DFT results

Al2Ta3C (P4132), interstitial F atom by r2SCAN -> binding energy (BE) of one additional F atom 0.92 eV, effective volume of one added fluorine atom 8.7 Å3, change in total magnetization of the cell upon insertion of one F atom 0.00 μB
V2Ti2C3 (R-3m) by r2SCAN+rVV10 -> area-averaged γ of the equilibrium crystal shape (ECS) 2.53 J/m², surface area fraction of the dominant form on the equilibrium crystal shape 63 %, Wulff shape flatness 1, elongation of the equilibrium crystal habit 1.01, Wulff crystal sphericity 0.89, energy of formation of a 5 nm nanocrystal -0.604 eV/atom
Mn4FeGa (C2/m) by r2SCAN -> maximum on-site magnetic moment 3.42 μB, magnetization 0.00 T, absolute value of the spin polarization at E_F 0.00 %, energetic preference for ferromagnetism over the lowest-lying alternative ordering -171 meV per magnetic atom
(0001) Na2GeTeO6 surface (P-31c) by r2SCAN -> surface energy σ 0.37 J/m²